Computed values

| compound | space group | case | functional | average distance from Si to its 4 nearest neighbors [Å] | average distance from Ge to its 4 nearest neighbors [Å] |
|---|---|---|---|---|---|
| SiGeN2O | Cm | 1 + 1 superlattice | LDA | 1.703 | 1.811 |
| Na4SiGeO6 | Cm | 1 + 1 superlattice | LDA | 1.645 | 1.759 |